Computed values

At the PBE+D3(BJ) level, monoclinic Mo3WS6Se2 in No. 6 (remark: doubtful) shows a mean electron effective mass of 0.66 m_e.
At the GGA-PBE level, rhombohedral NbTaLiNaO6 in No. 146 shows a mean electron effective mass of 1.09 m_e.
According to AM05, monoclinic Cd4SSe2Te in No. 8 has a mean electron effective mass of 0.07 m_e.
At the GFN1-xTB (tight binding) level, monoclinic GeSi5N8 in No. 6 (uniaxial [100] strain of +2%, laterally clamped) shows a mean electron effective mass of 0.95 m_e.
At the GGA-PBE level, triclinic SnRb4O4 in No. 2 (+3% axial strain in the [100] direction) shows a mean electron effective mass of 0.40 m_e.
According to GLLB-SC, MgCd4ZnS6 in P3m1 (+2.4% biaxial strain in the (10-10) plane, other dimensions held) has a mean electron effective mass of 0.20 m_e.
At the RPBE level, BaSrTi2O6 in P4/mmm (-2.4% uniaxial strain along [100]) shows a mean electron effective mass of 0.60 m_e.
According to GGA-PBEsol, orthorhombic Hf3GeO8 in No. 25 (at p = 3 GPa) has a mean electron effective mass of 0.45 m_e.